First-principles data

r2SCAN+rVV10 run on formic acid (CH2O2) (Pna21) finished: m_h* (∥ c) = 4.6 m₀, effective hole mass parallel to a = 7.9 m₀, hole effective mass along b = 10 m₀
r2SCAN+rVV10 shifted to the HSE06 gap run on KYSeS (R3m) finished: n_∞ = 2.20, ε_∞ = 4.85, refractive index at a wavelength of 589 nm = 2.32, Δn (long-wavelength limit) = 0.102, birefringence at 589 nm = 0.136, Abbe number = 14
DFT-HSE06 run on W3MoSe4S4 (P3m1) finished: theoretical band-gap energy = 1.21 eV
r2SCAN+U run on Li2V(CO3)2 (P21/c) finished: E_hull = 65 meV per atom, volumetric mass density = 2.73 g/cm³
r2SCAN+rVV10 run on Re3IBr8 (Cm) finished: formation energy = -0.40 eV/atom
DFT-r2SCAN run on Ti12In3Sn (Pmmm) finished: mean Bader basin volume V_Bader of Ti = 15.1 Å³, mean Bader basin volume V_Bader of In = 27.8 Å³, mean Bader basin volume V_Bader of Sn = 29.3 Å³
DFT-r2SCAN run on Pd5InSi (P4/mmm) finished: unscreened free-electron (Drude) plasma energy = 5.27 eV, minimum Drude plasma frequency over polarization directions = 5.20 eV, localised surface plasmon Q factor (−ε_1/ε_2) for 633 nm light = 0.27, fraction of incident sunlight absorbed by an opaque specimen = 37 %, daylight transmittance of a 10 nm film = 21 %, energy width ΔE of the hyperbolic window = 0.00 eV
DFT-r2SCAN run on HfZr3C2 (P-3m1) finished: Hf 5d partial density of states at the Fermi level per eV per Hf atom = 0.60, Zr 4d partial density of states at the Fermi level per eV per Zr atom = 0.71, C 2p partial density of states at the Fermi level per eV per C atom = 0.10